Simulation summary

Li1 Na1 S2 in P63/mmc, hexagonal was studied in DFT-r2SCAN, where its formation energy per atom equals -1.00 eV atom⁻¹.
Within MACE-MPA-0 (machine-learned potential), Ba1 Ca1 O6 Zr2 in Amm2, orthorhombic is found to have a minimum optical phonon frequency ω_min at the Γ point (imaginary modes negative) of -93.02 1/cm.
Within optB86b-vdW, Al1 Bi3 O6 in R3, rhombohedral is found to have an electron effective mass m* of 1.46 m0.
Within DFT-PBEsol, Nb1 O4 Ti1 in Cmmm, orthorhombic is found to have a DOS within ~0.2 eV of E_F of 0.562 states/eV per atom.
Within MS2, epsilon-Ag3Sn in Pmmn, orthorhombic is found to have a DOS within ~0.2 eV of E_F of 0.286 states/eV per atom.
As1 Ga1 was studied in DFT-HSE06, where its theoretical direct gap E_g,dir equals 1.364 eV. Experimentally, it has a band gap of 1.42 eV (300 K).
Cr1 O3 Tl2 in Cmcm, orthorhombic was studied in DFT-r2SCAN, where its largest local spin magnetic moment μ_spin equals 2.020 μB.
Within DFT-PBE, Cu1 Mg1 O2 in P-6m2, hexagonal (remark: doubtful) is found to have a largest local spin magnetic moment μ_spin of 0.240 μB.
rhombohedral Bi2Se3 (biaxially strained by +1% in the (0001) plane) was studied in r2SCAN+rVV10, where its theoretical band-gap energy equals 0.33 eV. Experimentally, unstrained Bi2Se3 (tetradymite type, R-3m) has a band gap of 0.28 eV.
Within DFT-PBEsol, Ba2 H3 N1 O6 in P-62m, hexagonal (biaxially strained by +1.2% in the (0001) plane) (remark: without LO-TO splitting) is found to have a highest Γ-point phonon frequency of 3657 1/cm.
Within PBE+D3(BJ), Al2 C1 O1 in F-43m, cubic is found to have a formation energy per atom of -1.09 eV atom⁻¹.
Within DFT (LDA), Co1 Ni6 Pt7 in C2/m, monoclinic is found to have a formation energy per atom of -0.07 eV atom⁻¹.
Hf3 N4 in I-43d, cubic was studied in PET-OMat-S (machine-learned potential), where its incompressibility equals 146 GPa. Measurements on Hf3 N4 (phase not stated) find a bulk modulus of 227 GPa.
Sc2AlN3 in C2/m (-4.5% uniaxial strain along [100], other dimensions held) was studied in DFT-PBEsol, where its uniaxial stress (+ tensile, − compressive) equals -23.22 GPa.
N2 Sc1 Y1 in P4/mmm, tetragonal was studied in DFT-PBE, where its incompressibility equals 176 GPa.
Fe3 Ge2 Mn3 in P-6m2, hexagonal (uniaxially strained by -4.5% along [0001]) was studied in DFT-PBEsol, where its net magnetization equals 1.28 μB per atom.
ScGaN2 in P4/mmm was studied in DFT-HSE06, where its theoretical direct gap E_g,dir equals 1.528 eV.
A freestanding sheet of Br1 Re3 Se2 Te2 was studied in HSE06@PBE, where its E_vac − E_VBM equals 6.25 eV.
Ge2ZrHfO6 in P4/mmm was studied in DFT-r2SCAN (remark: doubtful), where its directionally averaged hole effective mass (harmonic mean) equals 1.627 m0.
Cd2 Cu1 O3 in Immm, orthorhombic (biaxially strained by +0.5% in the (100) plane) was studied in DFT-PBEsol, where its cell volume per atom equals 12.1 Å^3/atom.
TiSn2S4Se2 in P-3m1 (+0.8% biaxial strain in the (0001) plane) was studied in PBE+D3(BJ), where its ε_zz (z normal to the (0001) plane) equals -0.587 %.
Within DFT-PBEsol, S1 Se1 Sn1 in Pc, monoclinic is found to have a formation energy per atom of -0.29 eV atom⁻¹.
Within HSE06@PBE, O6 Pb1 Sr1 Zr2 in Pmm2, orthorhombic is found to have a theoretical band-gap energy of 4.73 eV.
Mo1 S1 Se1 in P-6m2, hexagonal (biaxially strained by -2.4% in the (0001) plane) was studied in GFN1-xTB (tight binding) (remark: doubtful: it relaxed to a cell whose proportions differ from the given one's by over 8%), where its theoretical direct gap E_g,dir equals 0.825 eV.